Simulation summary

r2SCAN meta-GGA predicts that HfSiC2 in R3m has a minimum optical phonon frequency ω_min at the Γ point (imaginary modes negative) of 140.8 1/cm, an ε∞ (isotropic average) of 10.53 and a n∞ (orientational average) of 3.245.

DFT (PBE) gives CdZnS2 in R3m a minimum optical phonon frequency ω_min at the Γ point (imaginary modes negative) of 55.93 1/cm.

CHGNet 0.3.0 (machine-learned potential) predicts that cubic MgPb2TeO6 (+1% biaxial strain in the (001) plane) has a minimum optical phonon frequency ω_min at the Γ point (imaginary modes negative) of -168.7 1/cm.

PET-MAD-S 1.6 (machine-learned potential) predicts that LiInTe2 in I4/mcm has a minimum optical phonon frequency ω_min at the Γ point (imaginary modes negative) of -111.0 1/cm.

DFT-LDA predicts that marcasite-type RuTe2 has a minimum optical phonon frequency ω_min at the Γ point (imaginary modes negative) of 103.6 1/cm.

DFT (PBE) predicts that hexagonal La2O3 in P-3m1 (+2% uniaxial strain along [0001], other dimensions held) has a minimum optical phonon frequency ω_min at the Γ point (imaginary modes negative) of 93.65 1/cm, an ε∞ (isotropic average) of 4.725, a n∞ (orientational average) of 2.174 and a birefringence (ne − no) of -0.039. In the lab, unstrained La2O3 (P-3m1) shows an electronic permittivity of 4 (from refractive index squared) and a refractive index of 2.03 (at 589 nm).

DFT (PBE) gives rhombohedral perovskite KNbO3 (-0.8% uniaxial strain along [11-20]) a minimum optical phonon frequency ω_min at the Γ point (imaginary modes negative) of 172.7 1/cm.

PBE+D3(BJ) predicts that BiAlO3 in P3m1 has a minimum optical phonon frequency ω_min at the Γ point (imaginary modes negative) of 88.89 1/cm.

PET-OMAD-S+D3(BJ) (machine-learned potential) predicts that Cd2AsCl in P3m1 (+2.4% biaxial strain in the (0001) plane, other dimensions held) has a minimum optical phonon frequency ω_min at the Γ point (imaginary modes negative) of 23.33 1/cm.

PET-OMAD-S (machine-learned potential) gives wurtzite InSb in P63mc (-1% biaxial strain in the (0001) plane) a minimum optical phonon frequency ω_min at the Γ point (imaginary modes negative) of 30.67 1/cm.

r²SCAN+D4 gives CsCdSb in P4/nmm a minimum optical phonon frequency ω_min at the Γ point (imaginary modes negative) of 23.22 1/cm.

PET-OMat-S (machine-learned potential) gives a two-dimensional crystal of MoSeTe a minimum optical phonon frequency ω_min at the Γ point (imaginary modes negative) of 132.8 1/cm.

DFT (PBE) gives GeTiSe4 in Cmmm a minimum optical phonon frequency ω_min at the Γ point (imaginary modes negative) of -54.70 1/cm.

PET-OMAD-S (machine-learned potential) predicts that LuAg2 in I4/mmm has a minimum optical phonon frequency ω_min at the Γ point (imaginary modes negative) of 117.2 1/cm.

GFN1-xTB (tight binding) gives a two-dimensional crystal of PtSe2 (+1% biaxial strain in its plane) a minimum optical phonon frequency ω_min at the Γ point (imaginary modes negative) of 145.5 1/cm.

SevenNet-l3i5 (machine-learned potential) gives SrZrZn4Si4 in P4mm (remark: doubtful: it relaxed to a cell whose proportions differ from the given one's by over 8%) a minimum optical phonon frequency ω_min at the Γ point (imaginary modes negative) of -69.42 1/cm.

MACE-MPA-0 (machine-learned potential) predicts that HfTi4Al2N7 in R3m has a minimum optical phonon frequency ω_min at the Γ point (imaginary modes negative) of 76.71 1/cm.

DFT (PBE) gives K2PtC2 in P-3m1 (+3.6% shear strain between [11-20] and [1-100]) a minimum optical phonon frequency ω_min at the Γ point (imaginary modes negative) of 51.77 1/cm.

DFT (PBEsol) predicts that HfZrO4 in P-4m2 (at 3 GPa) has a minimum optical phonon frequency ω_min at the Γ point (imaginary modes negative) of 108.2 1/cm.

MACE-MPA-0 (machine-learned potential) predicts that wurtzite GaSb in P6_3mc has a minimum optical phonon frequency ω_min at the Γ point (imaginary modes negative) of 47.65 1/cm.

SevenNet-l3i5+D3(BJ) (machine-learned potential) gives SiBr3 in C2/m a minimum optical phonon frequency ω_min at the Γ point (imaginary modes negative) of 20.48 1/cm.

revPBE predicts that SnSiO4 in Cmmm has a minimum optical phonon frequency ω_min at the Γ point (imaginary modes negative) of 118.9 1/cm.

PET-MAD-S 1.6 (machine-learned potential) gives alpha-BiB3O6 in C2 (+2.25% biaxial strain in the (100) plane) (remark: doubtful: it relaxed to a cell whose proportions differ from the given one's by over 8%) a minimum optical phonon frequency ω_min at the Γ point (imaginary modes negative) of 129.0 1/cm.

DFT (PBE) predicts that Al3AsSb2 in P3m1 has a minimum optical phonon frequency ω_min at the Γ point (imaginary modes negative) of 49.01 1/cm.